DFT results

Compound  Functional  Remark  Harmonic heat capacity at 500 K [J/g·K]  Harmonic heat capacity at 600 K [J/g·K]
non-crystalline 47.8HfO2·43.5ZrO2·8.7Y2O3  r2SCAN+rVV10  a learned potential made the glass  0.409  0.422